r2SCAN gives diamond-structure Ge (Fd-3m) in which O replaces 0.781% of the atoms (N_O = 3.4×10²⁰ cm⁻³) (periodic array of neutral dopants, at the undoped r2SCAN lattice, lowest competing form, site symmetry 3m) (remark: not checked against measurements) an energy relative to the preferred form with site symmetry mm2 of 0.08 eV, a mean nearest-neighbor distance of O of 2.302 Å, a shortest nearest-neighbor distance of O of 2.042 Å, a longest nearest-neighbor distance of O of 3.084 Å and a displacement of O from the lattice site of 0.82 Å.
r2SCAN+rVV10 predicts that 2H-MoTe2 (P63/mmc) with Ru on 4.17% of the Mo sites (5.4×10²⁰ cm⁻³) (bulk layered crystal, periodic array of neutral dopants, at the undoped r2SCAN+rVV10 lattice, a competing form, site symmetry -6m2) (remark: not checked against measurements) has an energy relative to the preferred form with site symmetry mm2 of 0.23 eV, a mean nearest-neighbor distance of Ru of 2.668 Å, a displacement of Ru from the lattice site of 0.00 Å and a magnetic moment per dopant of 1.98 μB.